SevenNet-l3i5 (machine-learned potential) run on Au3Cu [P63/mmc] finished: E_form = 0.0 eV per atom; vs expt.: Au3Cu (phase not stated): formation enthalpy -16.1 kJ/mol (298 K)
DFT (r2SCAN) run on rhombohedral BaLa2Co [R3m, No. 160] finished: E_form = 0.0 eV per atom
SevenNet-l3i5 (machine-learned potential) run on Au4Ag [C2/m] (remark: doubtful) finished: E_form = 0.0 eV per atom
BEEF-vdW run on trigonal In2Sn7 [P-31m, No. 162] (remark: doubtful: it includes the strain energy of another functional's geometry) finished: E_form = 0.1 eV per atom
DFT-PBEsol run on monoclinic In2GaAl2BAs6 [Cm, No. 8] finished: E_form = -0.2 eV per atom
SevenNet-l3i5 (machine-learned potential) run on tetragonal Al2SiSe [I-42d, No. 122] finished: E_form = -0.2 eV per atom
PET-MAD-S 1.6 (machine-learned potential) run on orthorhombic Ti5As2S [Pbam, No. 55] finished: E_form = -1.1 eV per atom
DFT (r2SCAN) run on tetragonal Au5Sn4 [I4/m, No. 87] (remark: doubtful: it includes the strain energy of another functional's geometry) finished: E_form = 0.0 eV per atom